[rev-vdW-DF2 on r²SCAN+rVV10 geometries] glassy GeSe2, one N2 molecule (remark: not checked against measurements; a learned potential made the glass; in some cells counted from a lower form of the glass): solution energy E_sol at the lowest-energy site (gas-phase reference, negative = bound, median over 5 simulation cells) = -0.19 eV
[ωB97X-D3(BJ)] the transition state of the gas-phase oxidative addition RhH(PF3)3 + H2 → RhH3(PF3)3, singlet path, step 2 of 2: magnitude of ν_imag = 837 1/cm, net Hirshfeld charge on the first reactant moiety = 0.05 e
[TASK] Ge vacancy near the interface of pseudomorphic Ge on Si(001), Ge side of interface 1, 5.1 Å in, site bound to 4 Ge (remark: one site in one model; the same calculation in HSE06 missed its lab check): -1/-2 CTL with respect to the VBM of Ge = 0.24 eV
[HSE06 on r²SCAN geometries] amorphous gallium zinc oxide with an atomic Ga:Zn ratio of 1:2, O atom (bonded to 1 Ga and 3 Zn; 3.41 Å from the defect) at an O vacancy (charge +2; the missing O was bonded to 1 Ga and 2 Zn; nearest metals Zn at 1.8 Å, Ga at 1.9 Å, Zn at 2.2 Å, Ga at 3.1 Å and Zn at 3.4 Å) (remark: such values missed their lab check; a learned potential made the glass; includes a lasting rearrangement of the glass): electric quadrupole coupling constant C_Q of the O-17 nucleus = 3.26 MHz
[HSE06 on r²SCAN geometries] SiC (F-43m), interstitial B at the C core of the Lomer edge dislocation, Burgers vector 1/2⟨110⟩, line along ⟨110⟩, glide plane (001), core structure: 5/7 ring, one defect per 12.3 Å of line (remark: the same calculation in r2SCAN missed its lab check in Si; the crystal between the cell's cores is strongly sheared): binding energy to the dislocation (positive = attractive) at a Fermi level 0.34 eV above the VBM = 1.46 eV, binding energy to the dislocation (positive = attractive) at a Fermi level 2.18 eV above the VBM = 3.75 eV
[r2SCAN] θ-Al2O3 (C2/m, monoclinic), migration of the sulfur interstitial, path: the lowest for long-range travel along one line, charge 0 (remark: not checked against measurements): diffusion barrier = 0.10 eV, migration volume (positive if pressure raises the barrier) = 2.3 Å3, strain derivative of the migration barrier for biaxial strain in the (001) plane (tensile positive) = 50 meV/%, strain derivative of the migration barrier for uniaxial stress along [100] (tensile strain positive) = 20 meV/%
[r²SCAN on HSE06 geometries] h-BN (P6_3/mmc, hexagonal), carbon-carbon pair (C_N–C_N), at the measured lattice, charge +1, spin 1/2, about C2v symmetry, nucleus: B with 3 N at 1.44 Å, 3.9 Å from the atom with the most spin (remark: in a test radical the isotropic part was over 25% off the all-electron value): isotropic component of the boron-11 hyperfine interaction = -4.91 MHz, ¹¹B anisotropic hyperfine constant b (A∥ = a + 2b) = 0.80 MHz
[transition-state theory on HSE06-D3(BJ)//r²SCAN+rVV10 with a CCSD(T) cluster correction] α-quartz SiO2(0001) surface with a coverage of 9.7 F per nm², etch step (*O)2SiF2 + Cl(g) → (*O)SiClF2 + *O• (Cl• breaking the Si-O back bond, from the Si side), in-plane supercell area: 1.44 nm2 (remark: this method missed its lab check on barriers; semilocal DFT tends to lower or remove radicals' barriers; without the halogen atom's spin-orbit coupling): log10 of the rate in s⁻¹ at which a free site reacts over the barrier with the gas at 1 Torr, 25 °C = -27.2, log10 of the rate in s⁻¹ at which a free site reacts over the barrier with the gas at 1 Torr, 250 °C = -13.6, log10 of the rate in s⁻¹ at which a free site reacts over the barrier with the gas at 1 Torr, 600 °C = -6.2
[PBEsol on HSE06 geometries] c-In2O3, palladium substitutional on indium, charge 0, spin 1/2, on the In site with 6 O at a mean 2.18 Å, about Ci symmetry, nucleus: O with 3 In at 2.11 to 2.18 Å and 1 Pd at 2.27 Å, 2.27 Å from the atom with the most spin, mean of 2 alike: ¹⁷O Fermi contact term = -67.6 MHz, ¹⁷O anisotropic HFCC A_aniso (A∥ = A_iso + 2A_aniso) = -22.1 MHz, ¹⁷O C_Q = 1.51 MHz, spin-up minus spin-down electron count in the atom's Voronoi cell = 0.149 electrons
[HSE06 ΔSCF on r²SCAN+rVV10 geometries] amorphous HfO2 with 6.7 F per nm², surface Hf atom (bonded to 5 F and O, and to O of the adsorbate; 1.8 Å below the adsorbate-free surface's top heavy atom) beside intact adsorbed H2O2, coverage 0.84 per nm² (remark: its lab check passed, but had no case like this; one small patch, and a learned potential made the glass; the surface is metastable, as it has a lower form; a bond of the surface opens; less sure for a transition metal in a compound): ΔE_B(Hf 4f7/2) relative to the substrate line = 1.53 eV
[RPBE on r²SCAN geometries] Be_W substitutional defect in amorphous W36Si14N50, averaged over sites (remark: not checked against measurements; a learned potential made the glass; other atoms move most in some hops; sites were chosen for an easy hop of the host's atom): vacancy exchange barrier with a neighboring W vacancy = 0.75 eV
[r2SCAN] amorphous gallium zinc oxide with an atomic Ga:Zn ratio of 5:1, Ga atom (neighbours O at 1.91, 1.95, 1.97, 1.97, 1.99 and 2.32 Å; nearest metal Ga at 2.80 Å; 2.36 Å from the defect) at interstitial H (charge +1; as a hydroxyl; nearest metals Ga at 2.3 Å, Ga at 2.4 Å, Ga at 2.7 Å, Ga at 2.9 Å and Ga at 3.1 Å) (remark: not checked against measurements; a learned potential made the glass; without the cell's charged background, about 0.2 eV higher per unit of positive charge; with the core hole its sign may differ): Ga 1s XPS binding energy shift (initial-state approximation) referenced to the mean of all Ga sites in the defect-free film = 0.07 eV, ΔE_B(Ga 1s, initial state) with respect to the same site in the defect-free cell = 0.45 eV